Q: What does r2SCAN+rVV10 give for K3YBi2Te6 (space group C2/m)?
A: The formation energy is -1.04 eV/atom.

Task: estimate the r2SCAN+U result for tetragonal Mg6ZnVO8 (space group P4/mmm, No. 123).
Answer: electron mass (in the ab plane) 0.37 m_e and electron mass (along c) 0.41 m_e

Task: estimate the DFT-r2SCAN result for orthorhombic LaY2Au6 (space group Immm, No. 71).
Answer: states at the Fermi level per eV per atom of its element (La 5d) 0.85, states at the Fermi level per eV per atom of its element (La 4f) 0.11, states at the Fermi level per eV per atom of its element (Y 4d) 0.80 and states at the Fermi level per eV per atom of its element (Au 5d) 0.044

Q: What does r2SCAN+U give for trigonal Na14Mn2O9 (space group P-3, No. 147)?
A: The electrons per atom (filled shells, Mn 3d) is 5.2, the band centre from the valence band top (filled shells, Mn 3d) is -2.23 eV, the electrons per atom (filled shells, O 2p) is 5.4 and the band centre from the valence band top (filled shells, O 2p) is -2.03 eV.

Q: What does DFT-r2SCAN give for orthorhombic Ag6Zn5Ga (space group Cmmm, No. 65)?
A: The unscreened plasma energy of free electrons is 8.34 eV, the least unscreened plasma energy over polarisations is 8.14 eV, the lowest plasmon is 10.99 eV, the plasmonic quality −ε1/ε2 at 633 nm is 0.84, the sunlight absorbed by an opaque piece is 20 % and the daylight through a 10 nm film is 27 %.

Q: What does DFT-r2SCAN give for trigonal La2Ag6In (space group P-3m1, No. 164)?
A: The interband ε2 (3 eV) is 6.5 and the interband ε2 (5 eV) is 6.7.

Q: What does r2SCAN+U give for triclinic Cs2RbV3F12 (space group P-1, No. 2)?
A: The other spins edge below the valence band top is 3.39 eV and the other spins edge above the conduction band bottom is 1.23 eV.

Q: What does DFT-r2SCAN give for Fe3Ni2Pt4 (space group C2/m)?
A: The shear modulus is 81.5 GPa, the Young's modulus is 217 GPa, the Poisson ratio is 0.33, the density is 14.7 g/cm³, the hydrostatic bulk modulus is 216 GPa and the universal anisotropy index is 0.76.

Task: estimate the DFT-r2SCAN result for tetragonal Pt2AuZn5 (space group I4/mmm, No. 139).
Answer: states at Fermi level with spin-orbit coupling 0.30 per eV per atom

Task: estimate the DFT-r2SCAN result for trigonal Tl3HgZn2F9 (space group P-3m1, No. 164).
Answer: field gradient Vzz (Zn) 0.35 ×10²¹ V/m², field gradient's asymmetry (Zn) 0.00, quadrupole coupling size (Zn) 1.03 MHz and highest NQR line (Zn) 0.309 MHz

Task: estimate the DFT-r2SCAN result for tetragonal Sr2MgAg3As4 (space group P-4m2, No. 115).
Answer: mean Bader charge (Sr) 1.47 e, mean Bader charge (Mg) 1.60 e, mean Bader charge (Ag) -0.16 e and mean Bader charge (As) -1.01 e

Task: estimate the r2SCAN+rVV10 result for C44H28LiN4 (space group P-1).
Answer: mean electron effective mass 16.00 m_e

Task: estimate the DFT-HSE06 result for orthorhombic RbTl2AuO2 (space group Pnnm, No. 58).
Answer: calculated least direct gap 1.41 eV, calculated band gap with spin-orbit coupling 1.06 eV and calculated least direct gap with spin-orbit coupling 1.30 eV

Task: estimate the DFT-r2SCAN result for triclinic K4Ni(N3)6·2H2O (space group P-1, No. 2).
Answer: mean Bader charge (K) 0.88 e, mean Bader charge (Ni) 1.23 e, mean Bader charge (O) -1.24 e, mean Bader charge (N) -0.26 e and mean Bader charge (H) 0.61 e

Task: estimate the r2SCAN+U result for monoclinic CuMgMn3O8 (space group C2/m, No. 12).
Answer: volume 11.0 Å³/atom

Q: What does DFT-r2SCAN give for cubic HfOSe (space group P2_13, No. 198)?
A: The formation energy is -2.61 eV/atom.